Computed values

AgCuAl2Te4 [I-42m] by DFT-r2SCAN → hole effective mass (harmonic mean over directions) 0.289 m0